r2SCAN+rVV10 with HSE06 band edges predicts that lithium bromide (100)/Ba$_2$ZrO$_4$(001) has a valence-band edge of the film above that of the substrate of -1.36 eV and a conduction-band edge of the film above that of the substrate of 0.165 eV.
r2SCAN+rVV10 predicts that silver indium sulfide (110) with a silver tetrafluoroaurate (110) overlayer has a W$_{sep}$ of 0.707 J m-2, a minimum atom–atom distance between film and substrate of 2.27 Å and an interface dipole Δ of -0.544 eV.
r2SCAN+rVV10 predicts that bismuth oxysulfide (110) with a FeAl$_6$(001) overlayer has a minimum atom–atom distance between film and substrate of 1.76 Å and an interface dipole Δ of 0.843 eV.
an estimate of the branch point (r2SCAN+rVV10) gives Cd2AsBr (I-42d, #122) an E$_{BP}$ − E$_{VBM}$ of 0.94 eV.